DFT results

Within r2SCAN meta-GGA, a tetragonal PtIrRh₂Mn₄(101) slab (I4/mmm) is found to have a surface energy of 2.04 J/m2.
Within r²SCAN+DMFT at 600 K with a fixed double counting, paramagnetic, tetragonal Sn₂AlInMn₈Mo₂Nb₂ (P4/mmm) (double counting: fixed, bands: r2scan, kelvin: 600) is found to have a band gap of the paramagnetic state from DMFT of 0.0 eV, a largest long-lived local moment along one axis in paramagnetic DMFT of 1.04 μB and a largest single-axis instantaneous local moment from dynamical mean-field theory of 2.26 μB.